First-principles data

Q: What does LDA give for AuCuSn2 in P-3m1?
A: The in-plane ρ_0 × λ (⊥ c) is 8.724 10⁻¹⁶ Ω m² and the ρ_0λ along c is 11.68 10⁻¹⁶ Ω m².

Q: What does r²SCAN give for HfWN in P3m1 (on the lattice of HfWC)?
A: The in-plane ρ_0 × λ (⊥ c) is 13.59 10⁻¹⁶ Ω m² and the ρ_0λ along c is 10.12 10⁻¹⁶ Ω m².

Q: What does GGA-PBEsol give for D022 TiAl3 in I4/mmm (+0.8% uniaxial strain along [001])?
A: The in-plane ρ_0 × λ (⊥ c) is 13.90 10⁻¹⁶ Ω m², the ρ_0λ along c is 15.42 10⁻¹⁶ Ω m², the strain energy is 0.595 meV per atom and the axial stress under uniaxial loading (tensile positive) is 1.732 GPa.

Task: estimate the GGA-PBEsol result for NbP2Ta in P4/mmm.
Answer: in-plane ρ_0 × λ (⊥ c) 5.809 10⁻¹⁶ Ω m², ρ_0λ along c 6.221 10⁻¹⁶ Ω m², Poisson's ratio ν_H in the Hill approximation 0.310, polycrystalline longitudinal elastic wave velocity v_l 5.865 km s⁻¹, polycrystalline transverse sound velocity 3.080 km s⁻¹ and Debye characteristic temperature from elastic data 408.9 K

Task: estimate the GGA-PBEsol result for C2VZr in P-6m2 (at the lattice parameters of VTaC2).
Answer: in-plane ρ_0 × λ (⊥ c) 26.23 10⁻¹⁶ Ω m² and ρ_0λ along c 9.455 10⁻¹⁶ Ω m²

Q: What does GGA-PBEsol give for RuMo in R-3m (on the lattice of RuRh)?
A: The in-plane ρ_0 × λ (⊥ c) is 3.907 10⁻¹⁶ Ω m² and the ρ_0λ along c is 5.624 10⁻¹⁶ Ω m².

Q: What does GGA-PBE give for Ta in Im-3m (+1% biaxial strain in the (001) plane)?
A: The in-plane ρ_0 × λ (⊥ c) is 4.433 10⁻¹⁶ Ω m², the ρ_0λ along c is 4.186 10⁻¹⁶ Ω m², the strain energy is 2.566 meV per atom and the average in-plane stress (tensile positive) is 2.344 GPa.

Q: What does GGA-PBEsol give for Ge3Ta in I4/mmm?
A: The in-plane ρ_0 × λ (⊥ c) is 8.441 10⁻¹⁶ Ω m² and the ρ_0λ along c is 5.831 10⁻¹⁶ Ω m².

Task: estimate the r²SCAN result for delta′-NNb (biaxially strained by +2% in the (0001) plane).
Answer: in-plane ρ_0 × λ (⊥ c) 26.06 10⁻¹⁶ Ω m², ρ_0λ along c 17.80 10⁻¹⁶ Ω m², strain energy 19.30 meV per atom and average in-plane stress (tensile positive) 13.99 GPa

Q: What does GGA-PBEsol give for Pt2Si in I4/mmm (at 3 GPa)?
A: The in-plane ρ_0 × λ (⊥ c) is 17.42 10⁻¹⁶ Ω m² and the ρ_0λ along c is 6.184 10⁻¹⁶ Ω m².

Task: estimate the r²SCAN result for RbN2 in I4/mmm.
Answer: in-plane ρ_0 × λ (⊥ c) 23.04 10⁻¹⁶ Ω m² and ρ_0λ along c 10.74 10⁻¹⁶ Ω m²

Task: estimate the GGA-PBEsol result for Al3CoNiPt in P4mm.
Answer: in-plane ρ_0 × λ (⊥ c) 11.81 10⁻¹⁶ Ω m², ρ_0λ along c 12.46 10⁻¹⁶ Ω m², Poisson's ratio ν_H in the Hill approximation 0.326, polycrystalline longitudinal elastic wave velocity v_l 5.758 km s⁻¹, polycrystalline transverse sound velocity 2.929 km s⁻¹ and Debye characteristic temperature from elastic data 421.9 K

Task: estimate the GGA-PBEsol result for hcp La in P63/mmc (P = 4 GPa).
Answer: in-plane ρ_0 × λ (⊥ c) 7.617 10⁻¹⁶ Ω m² and ρ_0λ along c 5.854 10⁻¹⁶ Ω m²

Q: What does GGA-PBEsol give for hcp Mg in P63/mmc?
A: The in-plane ρ_0 × λ (⊥ c) is 9.718 10⁻¹⁶ Ω m² and the ρ_0λ along c is 8.838 10⁻¹⁶ Ω m².

Task: estimate the r²SCAN result for Al3CuPt in P3m1.
Answer: in-plane ρ_0 × λ (⊥ c) 15.47 10⁻¹⁶ Ω m², ρ_0λ along c 20.42 10⁻¹⁶ Ω m², Poisson's ratio ν_H in the Hill approximation 0.256, polycrystalline longitudinal elastic wave velocity v_l 5.779 km s⁻¹, polycrystalline transverse sound velocity 3.311 km s⁻¹ and Debye characteristic temperature from elastic data 440.1 K

Q: What does optB86b-vdW give for rock-salt HfN (under uniaxial strain of +1% in the [001] direction)?
A: The in-plane ρ_0 × λ (⊥ c) is 6.492 10⁻¹⁶ Ω m², the ρ_0λ along c is 6.728 10⁻¹⁶ Ω m², the strain energy is 1.925 meV per atom and the axial stress under uniaxial loading (tensile positive) is 5.514 GPa.